Simulation summary

With r2SCAN with semicore states, we obtain for an O atom (bonded to 2 In and 1 Ga at 1.84 to 2.20 Å) in non-crystalline In–Ga–Zn oxide with [In]:[Ga]:[Zn] = 3:2:1 (undefected host, quenched structure no. 3) (remark: such values missed their lab check; a learned potential made the glass) a ¹⁷O quadrupolar coupling constant C_Q of 5.76 MHz.
With r2SCAN with semicore states, we obtain for an O atom (bonded to 1 Ga and 2 Zn at 1.82 to 1.94 Å) (the lower in coupling of 2 such) in amorphous Ga-Zn-O with Ga:Zn = 1:1 (undefected host, quenched structure no. 5) (remark: such values missed their lab check; a learned potential made the glass) a ¹⁷O quadrupolar coupling constant C_Q of 5.03 MHz.
Calculations on an O atom (bonded to 1 In and 2 Ga; 3.67 Å from the defect) at interstitial H (charge -1; as H on metal; nearest metals Ga at 1.8 Å, In at 1.9 Å, Ga at 2.8 Å, Ga at 3.0 Å and Zn at 3.2 Å) in non-crystalline In–Ga–Zn oxide with [In]:[Ga]:[Zn] = 1:4:1 with HSE06 on r2SCAN geometries (remark: such values missed their lab check; a learned potential made the glass; usually not the lowest form at this charge) yield a ¹⁷O quadrupolar coupling constant C_Q of 5.62 MHz.
Calculations on an O atom (bonded to 2 In and 1 Zn; to 3 In and 1 Zn without the defect; 1.34 Å from the defect) at interstitial H (charge +1; as a hydroxyl; nearest metals Zn at 2.4 Å, Zn at 2.5 Å, In at 2.6 Å, In at 2.7 Å and In at 2.7 Å) in amorphous In-Zn oxide (In:Zn = 1:3) with r2SCAN (remark: such values missed their lab check; a learned potential made the glass) yield a ¹⁷O quadrupolar coupling constant C_Q of 3.33 MHz and an asymmetry parameter η of the electric field gradient tensor of 0.54.
Calculations on an O atom (bonded to 3 Ga; 3.02 Å from the defect) at an O vacancy holding one H (charge +1; as H on metal; the missing O was bonded to 2 Ga and 1 Zn; nearest metals Ga at 1.6 Å, Zn at 2.3 Å, Ga at 2.8 Å, Ga at 2.8 Å and Ga at 3.2 Å) in amorphous Ga-Zn oxide (Ga:Zn = 5:1) with HSE06 on r2SCAN geometries (remark: such values missed their lab check; a learned potential made the glass) yield a ¹⁷O quadrupolar coupling constant C_Q of 6.49 MHz.
Calculations on an O atom (bonded to 3 In and 1 Zn; 2.80 Å from the defect) at an O vacancy holding one H (charge +1; as H on metal; the missing O was bonded to 2 In and 2 Zn; nearest metals Zn at 1.8 Å, Zn at 2.0 Å, In at 2.1 Å, In at 3.0 Å and In at 3.7 Å) in amorphous In-Zn oxide (In:Zn = 2:1) with r2SCAN (remark: such values missed their lab check; a learned potential made the glass; includes a lasting rearrangement of the glass; the sign means little, as η is near 1) yield a ¹⁷O quadrupolar coupling constant C_Q of -2.82 MHz and an asymmetry parameter η of the electric field gradient tensor of 0.99.
With LAK on r2SCAN geometries, we obtain for an O atom (bonded to 3 Ga; 2.84 Å from the defect) at interstitial H (charge -1; as H on metal; nearest metals Ga at 1.7 Å, Ga at 1.8 Å, Ga at 2.6 Å, Ga at 2.9 Å and Ga at 3.2 Å) in non-crystalline Ga2O3 (remark: such values missed their lab check; a learned potential made the glass; usually not the lowest form at this charge) a ¹⁷O quadrupolar coupling constant C_Q of 4.93 MHz.
With LAK on r2SCAN geometries, we obtain for an O atom (bonded to 2 In and 2 Ga; 4.00 Å from the defect) at an O vacancy holding one H (charge -1; as H on metal; the missing O was bonded to 2 In and 2 Zn; nearest metals Zn at 1.7 Å, Zn at 1.9 Å, In at 2.4 Å, Zn at 2.5 Å and Ga at 3.2 Å) in non-crystalline In–Ga–Zn oxide with [In]:[Ga]:[Zn] = 3:1:1 (remark: such values missed their lab check; a learned potential made the glass; it may ionize in a larger cell; metals trap two of the electrons, and in HSE06 such forms are almost never as stable as charge +1; includes a lasting rearrangement of the glass) a ¹⁷O quadrupolar coupling constant C_Q of -1.90 MHz.
With HSE06 on r2SCAN geometries, we obtain for an O atom (bonded to 1 In and 3 Ga; 3.00 Å from the defect) at an O vacancy with one H 5.5 Å away (charge +1; as H on metal; the missing O was bonded to 1 In and 2 Ga; the metals nearest to the vacant site are Ga at 1.8 Å, Ga at 2.1 Å, In at 2.3 Å, Ga at 2.8 Å and Ga at 3.3 Å) in non-crystalline In–Ga–Zn oxide with [In]:[Ga]:[Zn] = 2:3:1 (remark: such values missed their lab check; a learned potential made the glass) a ¹⁷O quadrupolar coupling constant C_Q of 2.65 MHz.
Calculations on an O atom (bonded to 4 In; to 3 In without the defect; 2.53 Å from the defect) at an O vacancy with one H 4.1 Å away (charge +1; as H on metal; the missing O was bonded to 4 In; the metals nearest to the vacant site are In at 2.2 Å, In at 2.3 Å, In at 2.5 Å, In at 2.7 Å and Zn at 2.9 Å) in amorphous In-Zn oxide (In:Zn = 5:1) with r2SCAN (remark: such values missed their lab check; a learned potential made the glass) yield a ¹⁷O quadrupolar coupling constant C_Q of 3.07 MHz and an asymmetry parameter η of the electric field gradient tensor of 0.46.
With HSE06 on r2SCAN geometries, we obtain for an O atom (bonded to 2 In and 2 Zn; 3.70 Å from the defect) at interstitial H (charge -1; as H on metal; nearest metals Zn at 1.6 Å, In at 1.9 Å, Zn at 2.1 Å, Zn at 2.6 Å and Zn at 3.2 Å) in amorphous In-Zn-O with In:Zn = 1:2 (remark: such values missed their lab check; a learned potential made the glass; usually not the lowest form at this charge) a ¹⁷O quadrupolar coupling constant C_Q of 2.67 MHz.
With HSE06 on r2SCAN geometries, we obtain for an O atom (bonded to 2 Ga and 2 Zn; 3.51 Å from the defect) at interstitial H (charge -1; as a hydroxyl; nearest metals Ga at 2.4 Å, Zn at 2.5 Å, In at 2.6 Å, Zn at 2.8 Å and Zn at 2.8 Å) in non-crystalline In–Ga–Zn oxide with [In]:[Ga]:[Zn] = 1:3:2 (remark: such values missed their lab check; a learned potential made the glass; metals trap two of the electrons, and in HSE06 such forms are almost never as stable as charge +1) a ¹⁷O quadrupolar coupling constant C_Q of 2.00 MHz.
Calculations on an O atom (bonded to 4 Zn; 3.25 Å from the defect) at an O vacancy (charge 0; the missing O was bonded to 1 Ga and 3 Zn; nearest metals Ga at 1.6 Å, Zn at 1.7 Å, Zn at 1.9 Å, Zn at 2.4 Å and Zn at 3.4 Å) in non-crystalline In–Ga–Zn oxide with [In]:[Ga]:[Zn] = 2:1:3 with r2SCAN (remark: such values missed their lab check; a learned potential made the glass) yield a ¹⁷O quadrupolar coupling constant C_Q of 3.63 MHz and an asymmetry parameter η of the electric field gradient tensor of 0.72.
With r2SCAN with semicore states, we obtain for an O atom (bonded to 1 In and 2 Ga at 1.86 to 2.07 Å) in amorphous In-Ga-O with In:Ga = 1:5 (undefected host, quenched structure no. 8) (remark: such values missed their lab check; a learned potential made the glass) a ¹⁷O quadrupolar coupling constant C_Q of 5.04 MHz.
With r2SCAN, we obtain for an O atom (bonded to 2 In and 1 Ga; 2.96 Å from the defect) at an O vacancy with one H 3.5 Å away (charge -1; as H on metal; the missing O was bonded to 3 In and 1 Zn; the metals nearest to the vacant site are Zn at 1.5 Å, Zn at 1.7 Å, Zn at 1.8 Å, Zn at 2.4 Å and Zn at 3.2 Å) in non-crystalline InGaZnO4 (remark: such values missed their lab check; a learned potential made the glass; metals trap two of the electrons, and in HSE06 such forms are almost never as stable as charge +1; includes a lasting rearrangement of the glass) a ¹⁷O quadrupolar coupling constant C_Q of 3.20 MHz and an asymmetry parameter η of the electric field gradient tensor of 0.20.
With LAK on r2SCAN geometries, we obtain for an O atom (bonded to 1 Ga and 3 Zn at 1.88 to 2.22 Å) in amorphous Ga-Zn-O with Ga:Zn = 1:2 (undefected host, quenched structure no. 6) (remark: such values missed their lab check; a learned potential made the glass) a ¹⁷O quadrupolar coupling constant C_Q of -2.56 MHz.